Computed values

[HSE] Al3Ga5N8 [Pm]: calculated widest gap near the Fermi level = 3.891 eV, calculated gap between filled and empty levels = 3.891 eV